r2SCAN+rVV10 gives tricarbonyl(trimethylenemethane)ruthenium adsorbed on a full inhibitor layer of 3-hexyne (bound by hexyne + H* → C6H11*; 3.0 per nm²) on hydroxylated monoclinic ZrO2(-111), with 4.5 bridging OH per nm² (1.33 nm² cell) (remark: not checked against measurements) an adsorption energy for molecular (undissociated) adsorption, negative if favourable of -0.47 eV.
rev-vdW-DF2//r2SCAN+rVV10 gives tricarbonyl(2,3-dimethylbutadiene)ruthenium adsorbed on a full inhibitor layer of (dimethylamino)trimethylsilane (bound by SiMe3(NMe2) → SiC5H14N* + ½ H2; 1.9 per nm²), less one molecule per cell, on pristine Ru(0001) (1.57 nm² periodic slab model) (remark: not checked against measurements) an adsorption energy for molecular (undissociated) adsorption, negative if favourable of -3.62 eV.
HSE06-D3(BJ)//r2SCAN+rVV10 predicts that tricarbonyl(1,3-cyclohexadiene)ruthenium adsorbed on a full inhibitor layer of bis(dimethylamino)dimethylsilane (bound by SiMe2(NMe2)2 + H* → SiC4H12N* + C2H7N; 2.1 per nm²) on amorphous SiO2 with 4.1 OH/nm² (1.45 nm² periodic slab model) (remark: not checked against measurements; one patch of a glass that a learned potential made; the slab has a lower form) has an adsorption energy for molecular (undissociated) adsorption, negative if favourable of -0.79 eV.
HSE06-D3(BJ)//r2SCAN+rVV10 predicts that tricarbonyl(cycloheptatriene)molybdenum adsorbed on a full inhibitor layer of ethanol (bound by EtOH + OH* → C2H5O* + H2O; 5.4 per nm²), less one molecule per cell, on amorphous Al2O3 with 7.2 OH/nm² (1.11 nm² periodic slab model) (remark: not checked against measurements; one patch of a glass that a learned potential made; the slab has a lower form) has an adsorption energy for molecular (undissociated) adsorption, negative if favourable of -0.95 eV.
optB88-vdW//r2SCAN+rVV10 predicts that bis(ethylcyclopentadienyl)ruthenium adsorbed on a full inhibitor layer of butylamine (bound by BuNH2 → C4H11N*; 1.7 per nm²) on amorphous Si3N4 with 4.3×10¹⁴ cm⁻² NH2 and 4.3×10¹⁴ cm⁻² NH (1.16 nm² periodic slab model) (remark: not checked against measurements; one patch of a glass that a learned potential made; the reference layer relaxed to a lower form; the slab has a lower form) has an adsorption energy for molecular (undissociated) adsorption, negative if favourable of -1.37 eV.
rev-vdW-DF2//r2SCAN+rVV10 predicts that WF6 adsorbed on a full inhibitor layer of acetic acid (bound by AcOH → C2H3O2* + ½ H2; 5.6 per nm²), less one molecule per cell, on bare TiN(100) surface (1.78 nm² periodic slab model) (remark: not checked against measurements) has an adsorption energy for molecular (undissociated) adsorption, negative if favourable of -1.90 eV.
RPBE//r2SCAN+rVV10 gives TaCl5 adsorbed on pristine W(110) (1.13 nm² periodic slab model) (remark: not checked against measurements) an adsorption energy for molecular (undissociated) adsorption, negative if favourable of -2.05 eV.
rev-vdW-DF2//r2SCAN+rVV10 gives Mo(CO)6 adsorbed on a full inhibitor layer of 1,3-dimethylimidazol-2-ylidene (bound by IMe → C5H7N2* + ½ H2; 2.6 per nm²), less one molecule per cell, on bare Mo(110) (1.54 nm² cell) (remark: not checked against measurements) an adsorption energy for molecular (undissociated) adsorption, negative if favourable of -0.51 eV.
ωB97M-V//r2SCAN+rVV10 gives H2O adsorbed on a full inhibitor layer of acetylacetone (enol) (bound by Hacac + OH* → C5H7O2* + H2O; 3.1 per nm²) on amorphous Ta2O5 with 4.7 OH/nm² (1.27 nm² periodic slab model) (remark: r2SCAN+rVV10 missed its lab check on layers' densities and losses; one patch of a glass that a learned potential made; the slab has a lower form) an adsorption energy for molecular (undissociated) adsorption, negative if favourable of -0.52 eV.
optB88-vdW//r2SCAN+rVV10 gives butyl(dimethylamino)dimethylsilane adsorbed on amorphous HfO2 with 6.7 OH/nm² (1.19 nm² periodic slab model) (remark: not checked against measurements; crowded by its periodic images; one patch of a glass that a learned potential made) an adsorption energy for molecular (undissociated) adsorption, negative if favourable of -1.50 eV.
r2SCAN+rVV10 gives tricarbonyl(2,3-dimethylbutadiene)ruthenium adsorbed on a full inhibitor layer of pyridine (bound by pyridine → C5H4N* + ½ H2; 4.7 per nm²) on bare Cu(111) (1.48 nm² cell) (remark: not checked against measurements) an adsorption energy for molecular (undissociated) adsorption, negative if favourable of -0.52 eV.